Calculated properties

formula, symmetry, case, method, result
orthorhombic CaPtZn2, Cmcm, -, r²SCAN, net magnetic moment 0.0 μB per atom
orthorhombic CuHg2Te3, Imm2, (130) facet, r2SCAN+rVV10, work function 5.2 eV